Calculated properties

compound  symmetry  system  method  enthalpy of formation [eV atom⁻¹]
Rb2WNF5  Cm, No. 8  -  DFT-r2SCAN  -2.60
KTcAgH9  P-6m2  -  DFT-r2SCAN  -0.10
TlCo2Cl6  P-31m, No. 162  -  r2SCAN+U  -0.97
Na2W3Mo3S6  P-6  -  DFT-r2SCAN  -0.74
Ti2Re3Cu2  I4/mmm  -  DFT-r2SCAN  -0.19
GdNpO4  P4/mmm, No. 123  -  DFT-r2SCAN  -3.56
CaAu2In  Cmcm  no spin  DFT-PBE  -0.60
CuFeF5  C2/m, No. 12  -  r2SCAN+U  -2.27
NaGeB3  Pm, No. 6  -  DFT-r2SCAN  -0.10
Cs3FeS3  R3m, No. 160  -  DFT-r2SCAN  -1.03
Cd3AsI3  Cm, No. 8  -  DFT-r2SCAN  -0.54
Bi2Sb4Te6Se3  P-3m1, No. 164  -  r2SCAN+D4  -0.23